Simulation summary

According to r²SCAN+rVV10, I on As's site in zinc-blende InAs in F-43m has a Bader charge of the I atom in charge state +2 of -0.47 e.
At the r²SCAN level, the nitrogen-vacancy pair (N_{O}–V_{O}) in indium gallium zinc oxide in P2/m, no. 10 (ordered Ga and Zn rows, Q = -1, sites and coordination: O (2 × Ga at 1.88–2.15 Å + 2 × Zn at 1.97 Å) and O (2 × Ga at 1.90 Å + 2 × Zn at 1.99–2.34 Å)) shows a Bader charge on a single Ga atom at 2.8 Å from the defect centre of 1.83 e, a Bader charge on a single O atom at 2.8 Å from the defect centre of -1.32 e, a Bader charge on a single Zn atom at 2.8 Å from the defect centre of 1.26 e, a Bader charge on a single O atom at 2.9 Å from the defect centre of -1.31 e, a Bader charge on a single O atom at 3.3 Å from the defect centre of -1.27 e and a Bader charge on a single O atom at 3.4 Å from the defect centre of -1.30 e.
At the RPBE ΔSCF on r²SCAN+rVV10 geometries level, a C atom (bonded to 3 H and Zn; one of 2 alike) of intact adsorbed ZnMe2 on bare NiAl(110) (coverage 1.08 per nm²) (remark: not checked against measurements; at best metastable, as a reacted form is lower) shows a core-level C 1s binding-energy shift (relative to C bonded to 3 H and Zn in gaseous ZnMe2, after adding the adsorbate-free surface's work function) of -2.05 eV.
According to PBEsol ΔSCF on r²SCAN+rVV10 geometries, a surface Ru atom (bonded to 6 Al and 4 Ru, and to Si and Cl of the adsorbate; 0.2 Å above the adsorbate-free surface's top heavy atom) beside reacted SiMe3Cl (split into C2H6Si (on Ru), CH3 (on Ru) and Cl (on Al and Ru)) on clean RuAl(110) surface (surface concentration Γ = 1.00 nm⁻²) (remark: its lab check passed, but had no case like this; its calibration, in a metal, may not carry over; other products may be lower) has a Ru 3d5/2 core-level binding energy relative to E_F (calibrated against one experimental peak) of 278.95 eV.
According to r²SCAN+rVV10, the removal of one surface atom as AlCl3(g) on Cl-substituted, OH-terminated amorphous Al2O3 (rearranged, 5.4 OH nm⁻² replaced) (cell area 1.11 nm²) (remark: not checked against measurements; a rebuilt layer, which a real surface needn't reach; an upper bound; one patch of a glass that a learned potential made) has a ΔE_removal at the most favorable site found, with any ligands drawn from the surface of 5.17 eV.
At the RPBE//rev-vdW-DF2 level, cyclo[C(CHC)CHCHCHCHCH]* + O* → cyclo[C(CHC)CHCCHCHCH]* + OH* on Ru(10-11) (remark: not checked against measurements) shows a reaction energy with each species adsorbed separately of 0.99 eV.
At the r²SCAN+rVV10 with HSE06 band edges level, the nickel interstitial (Ni_{i}) in aluminium antimonide (best-case growth conditions for incorporation, μ_Ni = -0.86 eV with the elemental standard state as zero) (remark: a lower state may be missing; the defect may not keep this charge in a larger cell; not checked against measurements) shows a defect formation energy of the +3 charge state for E_F at the valence band edge of 2.75 eV and a defect formation energy of the +2 charge state for E_F at the valence band edge of 2.24 eV.
At the rev-vdW-DF2 level, a vdW stack of 4 WS2 layers in AbA-BaB-AcA-CaC registry (site order: bottom to top, uppercase = anion) (remark: not checked against measurements) shows a VBM energy with the top-side vacuum level set to zero of -5.414 eV and a conduction band edge E_c relative to the vacuum level on the upper side of -4.309 eV.
According to r²SCAN+rVV10//rev-vdW-DF2, the reaction 1/2 [IrCl3]2(g) + 1/2 B2H6(g) → Ir(s) + BCl3(g) + 3/2 H2(g) (remark: this method missed its lab check, putting depositions too far uphill) has a reaction energy from total electronic energies of -3.35 eV, a Δ_rG at 200 °C, p_i = 1 bar for every gas of -4.36 eV, a Δ_rG at 300 °C, p_i = 1 bar for every gas of -4.52 eV and a Δ_rG at 400 °C, p_i = 1 bar for every gas of -4.70 eV.
At the DFT-LDA level, lanthanum-doped wurtzite Al0.75Sc0.25N (4.17% of cation sites) (zero stress, one Al34Sc12La2N48 special quasirandom structure (SQS)) (remark: not checked against measurements) shows an a lattice parameter of 3.233 Å and a lattice parameter c of 5.004 Å.
According to r²SCAN + T-matrix and Boltzmann transport, the gold interstitial (Au_{i}) in 3C-carborundum (+1 charge state, excluding phonon scattering by free carriers) (remark: this method missed its lab check on dopants that give free carriers; the defect's scattering is probably a little low) has a n_defect for a 10% reduction in κ_L at 300 K of 1.6e+18 per cm³ and a n_defect for a 50% reduction in κ_L at 300 K of 2.5e+19 per cm³.
According to rev-vdW-DF2, the bond-breaking step that turns adsorbed CH3F into adsorbed CH3 plus fluorine adatom on Ni/Si-terminated NiSi(111) (remark: not checked against measurements) has a reaction energy with each species adsorbed separately of -3.09 eV.
At the rev-vdW-DF2//r²SCAN+rVV10 level, the etch step *WF2 + *F → WF3(g) (the W is an adatom, and takes F from the terrace) on W(110) with 3.5 F per nm² on its terrace (1.13 nm² cell) (remark: not checked against measurements) shows a reaction energy with the products still adsorbed of 0.90 eV and a reaction energy to the adsorbed product in its lowest form found of 0.10 eV.
According to PBE0-D3(BJ)//ωB97X-D3(BJ), the gas-phase dissociative electron attachment e⁻ + Te(NH2)(NEtMe) → Te(NEtMe)⁻ + NH2 (remark: not checked against measurements) has a thermodynamic threshold (T = 0 K) of 0.57 eV.
At the DD-PBE0 + transition-state theory with r²SCAN prefactors level, (H2)_i in amorphous In–Ga–Zn–O (In:Ga:Zn = 4:1:1) (mean over sites beside voids) (remark: a learned potential made the glass; not checked against measurements) shows a log10 of the lowest-barrier reaction rate (per second) from H2 to metal-bound H and hydroxyl at 100 °C in charge state 0 of 6.1, a log10 of the lowest-barrier reaction rate (per second) from H2 to metal-bound H and hydroxyl at 250 °C in charge state 0 of 7.8 and a log10 of the lowest-barrier reaction rate (per second) from H2 to metal-bound H and hydroxyl at 400 °C in charge state 0 of 8.8.
According to transition-state theory on HSE06-D3(BJ)//r²SCAN+rVV10, tetrakis(dimethylamido)hafnium adsorbed on a full inhibitor layer of ethanol (bound by EtOH + OH* → C2H5O* + H2O; 5.6 per nm²) on Cu2O(100) with 5.6 bridging OH/nm² (model of native copper oxide) (10 Pa gas pressure, 1.43 nm² cell) (remark: not checked against measurements; with estimated vibrations) has a common logarithm of the fraction of sites occupied by the intact molecule at equilibrium at 250 °C, disregarding reactions of -9.9.
At the r²SCAN level, t-phase Hf0.5Zr0.5O2 (P42/nmc) with 12.5% Sb (cation-site basis) and 3.12% compensating O vacancies (O-site basis) (zero stress, one Hf14Zr14Sb4O62 special quasirandom structure (SQS)) (remark: not checked against measurements; the tetragonal cell is distorted, and is tetragonal only on average) shows a one third of the trace of the optical dielectric tensor of 5.06.
At the r²SCAN + spin-orbit coupling + Boltzmann transport with a constant mean free path level, HfRhSi in Pnma, no. 62 (r2SCAN cell and atomic positions, with c > a > b) (remark: the same calculation in r2SCAN missed its lab check) shows a 1/(e·abs(mean R_H)) at 295 K of 8.37 ×10²² cm⁻³ and a Hall mobility at 295 K divided by the mean free path in nm of 0.431 cm²/(V s).
According to GGA-PBEsol, the band of the symmetric C-H stretch of CH3 bonded to Si (3 modes per cell) at the reacting site after the step N-H* + SiMe3Cl → N-SiMe3* + HCl on β-Si3N4(0001) with 6.0 NH2 and 6.0 NH per nm² (1.5 nm² cell) (remark: the product may have lower forms) has a mean internuclear distance r of the bonds taking part in the stretch of 1.104 Å.
At the GGA-PBEsol level, scandium-doped wurtzite GaN (50% of cation sites) (zero stress, one Ga24Sc24N48 special quasirandom structure (SQS)) (remark: not checked against measurements) shows a k_t^2 of 27.0 %.
At the r²SCAN+rVV10 level, a gain peak (mostly the symmetric Ge-H stretch of GeH3 bonded to Si) in the infrared difference spectrum (after less before, reacting groups only, field normal to the surface, 20 cm-1 line width) of the step GeH4(g) → GeH3* + H* (at an adatom and the nearest rest atom (bare Si and bare Si)) on clean Si(111)-2×2 with adatoms (1.5 nm² cell) (remark: the product may have lower forms) shows a ν̃_harm of 2123 cm^-1.
According to LAK on r²SCAN geometries, an H atom (neighbours Zn at 1.71 Å (which has 3 O), Zn at 1.74 Å (4 O), In at 2.35 Å (3 O); nearest O at 2.82 and 2.83 Å) at an O vacancy holding one H (charge -1; as H on metal; the missing O was bonded to 1 In and 3 Zn; nearest metals Zn at 1.8 Å, Zn at 2.1 Å, In at 2.2 Å, Zn at 2.4 Å and Zn at 3.3 Å) in amorphous In-Zn oxide (In:Zn = 1:1) (remark: such values missed their lab check, which had only other elements; a learned potential made the glass; it may ionize in a larger cell; metals trap two of the electrons, and in HSE06 such forms are almost never as stable as charge +1) has a C_Q(²H) of 0.045 MHz and an asymmetry η_Q of the quadrupole coupling tensor of 0.77.
At the PBE0-D3(BJ)//ωB97X-D3(BJ) level, gaseous Si(OMe)2(OiPr) (name: isopropoxodimethoxosilicon) (remark: not checked against measurements) shows a VIE of 7.53 eV, an adiabatic ionisation energy of 5.99 eV, a VEA of 0.43 eV, an adiabatic EA of 1.33 eV and a VDE of the anion of 2.19 eV.
At the r²SCAN on r²SCAN+rVV10 geometries level, one H2 molecule in HfSiO4 (amorphous) (remark: not checked against measurements; a learned potential made the glass; in some cells the top is approximate, as no saddle converged) shows an activation energy for permeation, from the gas phase to the top of the easiest path through the glass (median of 5 cells) of 0.67 eV and a diffusion energy barrier ΔE_diff (top of the easiest pathway through the glass, with the lowest-energy site as zero), median value for 5 cells of 0.73 eV.
At the r²SCAN level, a Zn atom (bonded to 5 O; 3.76 Å from the defect) at interstitial H (charge -1; as a hydroxyl; nearest metals Zn at 2.1 Å, In at 2.4 Å, Zn at 2.5 Å, Zn at 2.6 Å and Zn at 2.9 Å) in amorphous In-Ga-Zn oxide (In:Ga:Zn = 5:1:6) (remark: such values missed their lab check; a learned potential made the glass; the structure isn't a minimum in HSE06; it may ionize in a larger cell; metals trap two of the electrons, and in HSE06 such forms are almost never as stable as charge +1; includes a lasting rearrangement of the glass) shows a C_Q(⁶⁷Zn) of 17.6 MHz and an asymmetry η_Q of the quadrupole coupling tensor of 0.31.
At the HSE06 on r²SCAN+rVV10 geometries level, antipolar o-HfO2 (Pbca) with 6.25% of cation sites occupied by Lu and 6.25% by Nb (zero stress, one Hf28Lu2Nb2O64 special quasirandom structure (SQS)) (remark: not checked against measurements) shows a highest occupied state relative to that of the ferroelectric Pca2_1 phase (anion alignment) of -0.13 eV and a ΔE_CBM vs polar Pca21 phase (anion alignment) of -0.07 eV.
According to r²SCAN+rVV10, a vacuum-separated HfO2 (201) slab containing 12 cation planes and constructed from the antipolar orthorhombic structure (space group Pbca) (indexed with a = 10.0 Å, b = 5.2 Å, c = 5.0 Å, no adsorbates) (remark: not checked against measurements) has an interlayer spacing between cation layers 1 and 2 (numbered from the surface, averaged over both faces) of 1.673 Å, an interlayer spacing between cation layers 2 and 3 (numbered from the surface, averaged over both faces) of 1.767 Å, an interlayer spacing between cation layers 3 and 4 (numbered from the surface, averaged over both faces) of 1.787 Å, an interlayer spacing between cation layers 4 and 5 (numbered from the surface, averaged over both faces) of 1.763 Å, an interlayer spacing between cation layers 5 and 6 (numbered from the surface, averaged over both faces) of 1.771 Å and an interlayer spacing between cation layers 6 and 7 (numbered from the surface, averaged over both faces) of 1.775 Å.
According to ωB97M-V//ωB97X-D3(BJ), the gas-phase dissociation LaCl2(OMe)⁺ → LaCl2 + OCH3⁺ (rearranged) (remark: not checked against measurements) has a dissociation energy at 0 K of 2.82 eV.
According to r²SCAN, an O atom (bonded to 1 In and 2 Ga; 3.36 Å from the defect) at an O vacancy (charge 0; the missing O was bonded to 3 Ga; nearest metals Ga at 1.5 Å, Ga at 1.7 Å, Ga at 2.6 Å, Ga at 3.4 Å and Zn at 3.4 Å) in amorphous In-Ga-Zn oxide (In:Ga:Zn = 1:2:1) (remark: such values missed their lab check; a learned potential made the glass) has a ¹⁷O NMR quadrupolar coupling parameter C_Q of 4.68 MHz and an asymmetry η_Q of the quadrupole coupling tensor of 0.11.
According to r²SCAN+rVV10, AlMe2Cl adsorbed on the bare Cu(110) surface (undissociated, 0.93 molecules/nm²) has a length of the shortest adsorbate-to-surface Al-Cu bond of 2.50 Å, a length of the shortest adsorbate-to-surface Cl-Cu bond of 2.32 Å, a length of the shortest adsorbate-to-surface C-Cu bond of 2.26 Å, a largest change in d(Al–Cl) from the free to the adsorbed molecule of 0.310 Å, a largest change in d(Al–C) from the free to the adsorbed molecule of 0.099 Å and a largest change in d(C–H) from the free to the adsorbed molecule of 0.016 Å.
At the ωB97X-D3(BJ) level, the transition state of the gas-phase ligand exchange WF6 + Al(N(CH3)2)3 → W(N(CH3)2)F5 + Al(N(CH3)2)2F (singlet path, step 2 of 2) shows an imaginary frequency ν‡ (absolute value) of 46 cm^-1 and a q_Hirshfeld (first reactant fragment) of -0.16 e.
According to ωB97M-V//ωB97X-D3(BJ), the gas-phase protolysis WH2Cp2 + HCOOH → WH(HCOO)Cp2 + H2 (remark: this method missed its lab check on activation energies) has an enthalpy of the singlet transition state relative to the separated reactants at 298 K of 144.7 kJ/mol.